First-principles data

rev-vdW-DF2 run on fragmentation of the adsorbed Al(acac)I complex into surface-bound AlI and acac species on Al3Sc(111) terminated by a layer of aluminum and scandium atoms, acac: acetylacetonate (remark: DFT didn't follow the whole path) finished: Al-C distance in the transition state (breaking bond) = 3.34 Å, magnitude of the transition state's imaginary frequency (rigid slab) = 41 cm-1, net Bader charge on the adsorbate in the transition state = -1.84 e, zero-point correction to the forward barrier = -0.05 eV
optB88-vdW//rev-vdW-DF2 run on surface reaction CH2C_ads → CH2_ads + C_ads over Ru(0001) (remark: the same calculation in rev-vdW-DF2 missed its lab check) finished: activation barrier from the adsorbed reactant = 1.51 eV
transition-state theory on r2SCAN+rVV10 run on methylated a-SiO2 slab modeling SiOCH, bearing 2.8 Si-CH3 groups and 1.4 OH groups per nm², (1-ethyl-1,4-cyclohexadiene)(ethylbenzene)ruthenium adsorbed on a full inhibitor layer of (dimethylamino)trimethylsilane (bound by SiMe3(NMe2) + H* → SiC3H9* + C2H7N; 0.7 per nm²), 10 Pa gas pressure, 1.45 nm² cell (remark: not checked against measurements; crowded by its periodic images; one patch of a glass that a learned potential made; the slab may have a lower form; with estimated vibrations) finished: log10 of the equilibrium fractional coverage by the intact molecule, ignoring reactions (250 °C) = -8.4
RPBE//rev-vdW-DF2 run on reaction cyclo[CH2CH2CH2CH2CH2CH]* → cyclo[CH2CH2CH2CH2CHCH]* + H* on Si-terminated TiSi(210) (axes b < c < a) (remark: not checked against measurements) finished: reaction energy (each species adsorbed separately) = 0.17 eV
r2SCAN on r2SCAN+rVV10 geometries run on isolated HfO2(011) slab of 5 cation layers cleaved from the bulk polar orthorhombic Pmn21 phase, indexed on a 3.4 × 5.1 × 3.8 Å cell, with 2 H2O taken up on each face per 43 Å² cell, faces named by its polarization as cut (remark: the same calculation in r2SCAN+rVV10 missed its lab check; the film left that phase as it relaxed, and what it became depends on the search; rough, as the bare film leaves this phase) finished: energy change from the bare film (per H2O taken up, negative if favorable) = -1.424 eV
r²SCAN run on low-density amorphous InGaZnO4 (5.24 g/cm³), In atom (neighbours O at 2.08, 2.08, 2.15, 2.21 and 2.31 Å; nearest metal In at 3.00 Å), undefected host, quenched structure no. 6 (remark: not checked against measurements; a learned potential made the glass) finished: initial-state In 1s binding-energy shift (relative to its element's mean in the defect-free film) = 0.13 eV
rev-vdW-DF2//r2SCAN+rVV10 run on PhSH adsorbed on hydroxylated monoclinic ZrO2(-111), with 4.5 bridging OH per nm², not dissociated, surface concentration 0.75E14 cm-2 (remark: not checked against measurements; at best metastable, as a reacted form is lower in r2SCAN+rVV10) finished: adsorption energy (negative if bound) = -0.94 eV
harmonic transition-state theory on r2SCAN+rVV10//rev-vdW-DF2 run on the reaction MoO2(acac)* → MoO2* + acac* on Mo(111), acac: acetylacetonate (remark: the same calculation in rev-vdW-DF2 missed its lab check on barriers; an earlier saddle may be higher; no saddle, and the path may rise further) finished: log10 of the forward rate constant in s⁻¹ (200 °C) = 6.5, log10 of the forward rate constant in s⁻¹ (300 °C) = 7.6, log10 of the forward rate constant in s⁻¹ (400 °C) = 8.5, log10 of the backward rate constant in s⁻¹ (300 °C, per site at unit coverages) = 2.0
GGA-PBEsol run on HfO2:Ti (Pca2₁, Ti on 6.25% of cation sites), one Hf30Ti2O64 quasi-random supercell as a single-domain (001) film, equibiaxial strain of +2%, Voigt axes set with 1 on the long axis and 3 on the polarization vector counted from the fluorite structure (remark: not checked against measurements) finished: elastic constant C44 = 81 GPa, elastic constant C55 = 59 GPa, elastic constant C66 = 102 GPa
GGA-PBEsol run on Pca21-phase ZrO2 doped with 6.25% Y and 3.12% Ti (cation-site basis) and containing 1.56% compensating O vacancies (O-site basis), zero stress, single Zr29Y2TiO63 SQS, single domain, axis 1 ∥ long axis, axis 3 ∥ P (fluorite reference) (remark: not checked against measurements; functionals disagree widely) finished: piezoelectric constant d33,f of a clamped film (along c) = -3.81 pm/V
RPBE//rev-vdW-DF2 run on HCOO(a) → CO2(a) + H(a) on the Rh(111) facet finished: activation barrier from the adsorbed reactant = 1.02 eV
rev-vdW-DF2 run on SiFI adsorbed on the Si-terminated TaSi2(10-12) surface finished: net Bader charge on the adsorbate = -0.28 e, work function change on adsorption (one adsorbate per 1.53 nm²) = -0.07 eV, highest harmonic wavenumber of the adsorbate = 826 cm-1